Computed values

| Compound | Space group | System | Theory | Remark | Result |
|---|---|---|---|---|---|
| Nb3WS8 | R-3m | - | DFT (LDA) | doubtful: it includes the strain energy of another functional's geometry | enthalpy of mixing ΔH_mix from the R-3m end members NbS2 and WS2 5.018 meV/atom |
| H5NF2 | Imm2 | - | HSE06+D3 | - | theoretical band-gap energy 8.83 eV |
| orthorhombic Cd3ZnS2Te2 | Pmm2, orthorhombic | - | rSCAN | - | hole effective mass (harmonic mean over directions) 0.262 m_0 |
| orthorhombic V5Fe | Cmmm, orthorhombic | - | DFT-HSE06 | without LO-TO splitting | top zone-centre optical mode 343 cm-1 |
| rhombohedral Mg2Zn3S4Te | R3m, rhombohedral | ε_biax = +1.5% in the (0001) plane | DFT-PBEsol | - | frequency of the lowest Γ-point optical mode (negative values denote imaginary frequencies) 26.55 cm-1 |
| cubic YCu2Pb | Fm-3m, cubic | - | DFT-PBEsol | - | electronic density of states near the Fermi level (within about 0.2 eV) 0.325 states/eV per atom; average band velocity magnitude at EF 8.655 10⁵ m/s; polycrystalline shear modulus in the Voigt-Reuss-Hill approximation 29.88 GPa; E_VRH 80.19 GPa; elastic stiffness c11 111.0 GPa; elastic stiffness c12 71.22 GPa |
| rhombohedral ScAlSb2S6 | R3m, rhombohedral | - | PET-OMAD-S+D3(BJ) (machine-learned potential) | without LO-TO splitting | top zone-centre optical mode 395 cm-1 |
| cubic Sc2IrCu | Fm-3m, cubic | - | vdW-DF-cx | doubtful: it includes the strain energy of another functional's geometry | formation energy from the elements -0.71 eV/atom |
| orthorhombic BeCd4Se3Te2 | Imm2, orthorhombic | - | DFT-PBEsol | - | frequency of the lowest Γ-point optical mode (negative values denote imaginary frequencies) 27.67 cm-1 |
| trigonal Sn3ZrS7Te | P3m1, trigonal | - | rVV10+SOC | - | electronic density of states near the Fermi level (within about 0.4 eV) 0.174 states/eV per atom |
| monoclinic Cs3La3Te5S | Cm, monoclinic | - | DFT (LDA) | - | hole effective mass (harmonic mean over directions) 0.798 m_0 |
| monoclinic SrPdO3 | C2/m, monoclinic | +2% equibiaxial strain in (010), other strain components zero | DFT-r2SCAN | - | energy relative to the unstrained structure 8.490 meV/atom; mean biaxial stress (tension positive) 4.793 GPa |
| tetragonal ordered Ga0.2Al0.8N | I4/m, tetragonal | pressurized to 16 GPa | DFT-HSE06 | - | theoretical smallest direct gap 5.790 eV |
| orthorhombic BaPbSnO4 | Cmcm, orthorhombic | - | DFT-r2SCAN | - | frequency of the lowest Γ-point optical mode (negative values denote imaginary frequencies) -120.8 cm-1 |
| orthorhombic MgYGaSn | Pmmm, orthorhombic | - | r2SCAN+rVV10 | - | atomic volume 22.1 Å³/atom |
| tetragonal Au2HgSiS4 | I-42m, tetragonal | - | PET-OMat-S (machine-learned potential) | - | formation energy from the elements -0.17 eV/atom |